crystalline ZrC deposited on ZrO2; DFT-r2SCAN (remark: a learned potential made the glass); vacuum WF of the gate electrode with the dielectric removed: 3.785 eV; ideal work of separation with unrelaxed surfaces: 2.046 J/m²
P63/m Nb3Te4(10-10) on I-42d AgInS2(101); r2SCAN+rVV10 (remark: this method failed a lab check: work of separation); work per unit area to separate the interface into two free surfaces: 1.06 J/m²
Si0.7Ca0.3O1.7 in contact with Si; DFT-r2SCAN (remark: a learned potential made the glass; this method failed its lab check); dielectric film density: 2.400 g/cm^3; insulator ε_∞: 2.329
trigonal BaSb2O6 (11-20) deposited on tetragonal Cu2ZnSiTe4 (001); r2SCAN+rVV10 with HSE06 band edges; valence-band offset (BaSb2O6 minus Cu2ZnSiTe4): -3.94 eV; conduction-band offset (BaSb2O6 minus Cu2ZnSiTe4): 0.05 eV
tetragonal Y2BiO2 (001) deposited on cubic MgSe (100); r2SCAN+rVV10; shortest film–substrate distance: 3.22 Å; dipole potential step across the interface: 1.39 eV
LaGa2 contact to Si (001); r2SCAN with HSE06 band edges (remark: this method failed its lab check); n-type Schottky barrier height: 0.32 eV; p-type Schottky barrier height: 0.80 eV
chalcopyrite AgInTe2 (110) deposited on tetragonal HgCdTe2 (100) [zincblende (110)], lattice match 2; DFT-HSE06 (remark: not checked against measurements); valence-band offset (AgInTe2 minus HgCdTe2): 0.07 eV; conduction-band offset (AgInTe2 minus HgCdTe2): 0.41 eV
Te in place of Si at the interface of TiSi(001) on Si(111), 1.95×10¹⁴ per cm²; DFT-HSE06 (remark: the contact is strongly strained; this method puts another site lower; a lone dopant may differ; an idealized interface; the same calculation in r2SCAN failed its lab check); E_seg (from bulk Si): -1.24 eV; interface segregation energy with respect to a bulk-like site in TiSi: -1.11 eV
TiO2 (101) [P42/mnm] deposited on tetragonal MoO2 (100), which rearranged; r2SCAN+rVV10 (remark: carriers leaked into the film; this method missed its lab check); clamped-ion relative permittivity of the film in the thickness direction: 7.41
rhombohedral PdCoO2 (01-12)/orthorhombic Li2PdO2 (001); r2SCAN+rVV10 with HSE06 band edges (remark: this method failed a lab check: a barrier's change between two metals on one substrate); n-type Schottky barrier height: 1.50 eV; p-type Schottky barrier height: 1.74 eV
RhAs contact to GaN (0001); r2SCAN with HSE06 band edges (remark: this method failed its lab check); n-type Schottky barrier height: 1.22 eV; p-type Schottky barrier height: 1.93 eV
monolayer WTe2 stacked on monolayer PbI2; r2SCAN+rVV10 with HSE06 band edges (remark: this method failed a lab check: barrier for holes); valence-band offset (PbI2 minus WTe2): -2.065 eV
CuTe on AlGaN2(10-10); DFT-r2SCAN; interface energy: 1.81 J/m²
orthorhombic ScAlN2 (110) [wurtzite (10-10)] deposited on tetragonal InGaP2 (100) [zincblende (110)]; r2SCAN+rVV10; work per unit area to separate the interface into two free surfaces: 1.26 J/m²; shortest film–substrate distance: 1.75 Å; dipole potential step across the interface: -1.61 eV
crystalline V3WN4 on amorphous ZrO2 with 7 O/nm² between them; r2SCAN with HSE06 band edges (remark: a learned potential made the glass; doubtful); p-type Schottky barrier height: 2.696 eV
P-4m2 AlInAs2(100) [zincblende (110)] on R-3m Ba2NF(10-14); r2SCAN+rVV10 with HSE06 band edges; valence-band offset (AlInAs2 minus Ba2NF): 0.20 eV; conduction-band offset (AlInAs2 minus Ba2NF): -0.24 eV
stack of two ThLaTe6 monolayers; r2SCAN+rVV10 (remark: this method failed a lab check: work of separation); energy per unit area required to separate the layers: 0.369 J/m²
cubic GaP (110) deposited on tetragonal BaSrTi2O6 (100) [perovskite (110)]; r2SCAN+rVV10 with HSE06 band edges; valence-band offset (GaP minus BaSrTi2O6): 1.37 eV; conduction-band offset (GaP minus BaSrTi2O6): 0.28 eV
Cu(001) on In2O3(110) (bixbyite structure); r2SCAN+rVV10 (remark: this method failed a lab check: a work of adhesion's change between two substrates); reversible work per unit area to separate the interface into two free surfaces: 1.67 J/m²; W_adh (upper limit 2 × metal surface energy): 1.67 J/m²; θ_c: 100 deg
hexagonal YB2 (11-20)/tetragonal AgInS2 (110); r2SCAN+rVV10 with HSE06 band edges (remark: this method failed a lab check: a barrier's change between two metals on one substrate); n-type Schottky barrier height: 0.01 eV; p-type Schottky barrier height: 1.44 eV
interface of In0.875Al0.125P with In0.0625Ga0.9375P0.25Sb0.75, pseudomorphic on InP(001); HSE06 + SOC; conduction-band offset (In0.0625Ga0.9375P0.25Sb0.75 minus In0.875Al0.125P): 0.213 eV; valence-band offset (In0.875Al0.125P minus In0.0625Ga0.9375P0.25Sb0.75): -1.027 eV; calculated band gap of In0.875Al0.125P: 1.573 eV; calculated band gap of In0.0625Ga0.9375P0.25Sb0.75: 0.758 eV
interface of Hg0.3125Zn0.6875S0.375Te0.625 with MgS0.4375Se0.5625, pseudomorphic on InP(001); HSE06 + SOC; conduction-band offset (MgS0.4375Se0.5625 minus Hg0.3125Zn0.6875S0.375Te0.625): 0.928 eV; valence-band offset (Hg0.3125Zn0.6875S0.375Te0.625 minus MgS0.4375Se0.5625): 1.804 eV; calculated band gap of Hg0.3125Zn0.6875S0.375Te0.625: 0.997 eV; calculated band gap of MgS0.4375Se0.5625: 3.729 eV
orthorhombic MoO3 (100) deposited on cubic ZnGa2O4 (100); r2SCAN+rVV10; work per unit area to separate the interface into two free surfaces: 0.81 J/m²; shortest film–substrate distance: 1.90 Å; dipole potential step across the interface: -0.23 eV
rhombohedral MgPdF6 (01-12) deposited on orthorhombic InGaN2 (010) [wurtzite (10-10)]; r2SCAN+rVV10; work per unit area to separate the interface into two free surfaces: 1.06 J/m²; shortest film–substrate distance: 2.07 Å; dipole potential step across the interface: 2.76 eV
Ti2Ga3 contact to Cd2SeTe (110); DFT-r2SCAN; interface energy: 0.75 J/m²
tetragonal MoO2 (100) deposited on cubic Na2S (110); r2SCAN+rVV10; shortest film–substrate distance: 2.25 Å; dipole potential step across the interface: 2.43 eV
monolayer WSeS stacked on monolayer MoSe2; r2SCAN+rVV10; E_bind: 17.45 meV/Å²; interlayer distance: 3.47 Å; interlayer dipole step: 0.031 eV
orthorhombic ZnSiN2 (010) deposited on orthorhombic Ba2ZnSb2 (010); r2SCAN+rVV10 with HSE06 band edges; valence-band offset (ZnSiN2 minus Ba2ZnSb2): -2.29 eV; conduction-band offset (ZnSiN2 minus Ba2ZnSb2): 1.97 eV
PtSi contact to Si (111), with Ba segregated at the interface; DFT-r2SCAN; interface energy: 0.59 J/m²
orthorhombic Ru5Si3 (100) deposited on tetragonal ZrSiSe (001); r2SCAN+rVV10; work per unit area to separate the interface into two free surfaces: 1.59 J/m²; shortest film–substrate distance: 2.37 Å; V_CPD: -0.29 eV
Hf0.8Al0.2O1.9 in contact with 3C-SiC; dielectric-dependent PBE0 (remark: a learned potential made the glass; this method failed its lab check); calculated E_g,ins: 6.390 eV
trigonal Ge2Sb2Te5 (0001) deposited on fluorite CaF2 (111); r2SCAN+rVV10 with HSE06 band edges; valence-band offset (Ge2Sb2Te5 minus CaF2): 4.89 eV; conduction-band offset (Ge2Sb2Te5 minus CaF2): -4.27 eV